B4 ZnO, copper–lithium defect pair (CuZn–LiZn), charge 0, spin 1, about Cs symmetry, nucleus: Zn with 4 O at 1.95 to 2.04 Å, 3.23 Å from the atom with the most spin, mean of 2 alike; HSE06 hybrid DFT (remark: the isotropic part lacks core polarization); principal ⁶⁷Zn hyperfine value (smallest in size): -2.56 MHz; principal ⁶⁷Zn hyperfine value (middle in size): -3.35 MHz; principal ⁶⁷Zn hyperfine value (largest in size): -4.39 MHz